Computed values

Crystal & Space group & System & Method & N Bader charge q (ground state) [e] & Defect-induced change in the Bader charge on nitrogen [e] \\
\hline
wurtzite GaN & P63mc & Ge on Ga's site next to Sc on Ga's site, charge +1, atom: N with 1 Ge at 1.86 Å, 2 Ga at 1.97 to 1.98 Å and 1 Sc at 2.10 Å, 1.9 Å from the defect & r2SCAN & -1.67 & -0.06 \\